[r2SCAN+rVV10] Na₂AgAcCl₆ (R3, No. 146): electron mass m* in the basal (ab) plane = 0.45 m0, m_e* along c = 0.47 m0
[r2SCAN+U+rVV10] Cs₂RbMn₃Cl₉ (R3̄m, No. 166): electron mass m* in the basal (ab) plane = 4.5 m0
[r2SCAN+rVV10] Cs₃Sc₃NpS₈ (R3̄m, No. 166): electron mass m* in the basal (ab) plane = 2.4 m0
[r²SCAN] Cu₂NiSn₃S₈ (R3̄m, No. 166): electron mass m* in the basal (ab) plane = 0.72 m0, m_e* along c = 0.79 m0
[r2SCAN+U] Li6MnFe2O6 (C2/m): electron effective mass along [010] = 3.6 m0, [101]-direction electron mass = 12 m0, electron m* at 20° relative to the c axis = 17 m0
[r2SCAN+rVV10] Cs₂CuNbS₄ (Fddd, No. 70): electron effective mass along [100] = 1.4 m0, m_e* along c = 2.1 m0, electron effective mass along [010] = 2.3 m0
[r²SCAN] 15R-SiC (R3m, No. 160): electron mass m* in the basal (ab) plane = 0.33 m0, m_e* along c = 0.47 m0 [experimental value: electron mass = 0.25 m_e (15R, in the basal plane, 298 K), electron mass = 0.53 m_e (15R, along c, Faraday rotation)]
[r2SCAN+U] NiSO₄ (Pmn2₁, No. 31): electron effective mass along [100] = 5.1 m0, m_e* along c = 36 m0
[r2SCAN+rVV10] Rb₂CdNp₂Se₆ (C2/m, No. 12): electron effective mass along [100] = 17 m0, electron effective mass along [010] = 46 m0
[r²SCAN] Sr2Si2O5(OH)2·H2O (Fdd2): electron effective mass along [010] = 0.46 m0, electron effective mass along [100] = 0.47 m0, m_e* along c = 0.47 m0
[r2SCAN+U] CoCmO3 (R-3c): electron mass m* in the basal (ab) plane = 0.77 m0, m_e* along c = 0.88 m0
[r²SCAN] BeIn₂S₄ (I4̄2m, No. 121): electron mass m* in the basal (ab) plane = 0.22 m0, m_e* along c = 0.30 m0
[r2SCAN+U] ordered Ba₀.₅Sr₀.₅NiO₃ (P6̄m2, No. 187): electron mass m* in the basal (ab) plane = 2.5 m0, m_e* along c = 1.4 m0
[r2SCAN+rVV10] RbTlAl₂Cl₈ (R3̄, No. 148): electron mass m* in the basal (ab) plane = 0.65 m0, m_e* along c = 0.94 m0
[r²SCAN] FrLi₃Cl₄ (Cmcm, No. 63): m_e* along c = 0.43 m0, electron effective mass along [100] = 0.43 m0, electron effective mass along [010] = 0.45 m0
[r2SCAN+rVV10] Rb₂SnI₂Br₄ (I4/mmm, No. 139): electron mass m* in the basal (ab) plane = 0.35 m0, m_e* along c = 0.25 m0
[r2SCAN+U] fresnoite-type Na₂VO(P₂O₇): electron mass m* in the basal (ab) plane = 17 m0
[r²SCAN] NbSb₃O₈ (Pc, No. 7): electron effective mass along [100] = 0.48 m0, electron effective mass along [010] = 0.62 m0, effective mass of electrons along the ab-plane normal = 1.4 m0
[r2SCAN+U] MnFeTi2O6 (P1): effective electron mass at 26° to the b* axis = 3.8 m0, electron effective mass at 44° from the b axis = 6.4 m0, electron m* at 25° relative to the c axis = 9.2 m0
[r2SCAN+rVV10] KYP2Se6 (P212121): electron effective mass along [100] = 0.86 m0, electron effective mass along [010] = 1.5 m0, m_e* along c = 1.7 m0
[r2SCAN+rVV10] Rb₂TaBr₄F₂ (C2/m, No. 12): electron effective mass along [010] = 9.3 m0, electron effective mass along [100] = 13 m0
[r2SCAN+rVV10] CsLiYBr5 (C2/c): electron m* at 3° relative to the c axis = 0.69 m0, effective electron mass at 3° to the a* axis = 6.0 m0, electron effective mass along [010] = 16 m0
[r2SCAN+rVV10] C₁₄H₁₄CdN₄S₂ (P2₁/c, No. 14): electron effective mass along [010] = 3.8 m0, electron effective mass along an axis tilted 9 degrees from [101] = 7.0 m0, electron effective mass along an axis tilted 18 degrees from [101̄] = 13 m0
[r2SCAN+rVV10] Cs₃Sm₃NpS₈ (R3̄m, No. 166): electron mass m* in the basal (ab) plane = 2.8 m0